DFT results

## amorphous Sn66Zn29Si5 oxide
r2SCAN+rVV10 results
remark: a learned potential made the glass
dens.: 6.14 g/cm³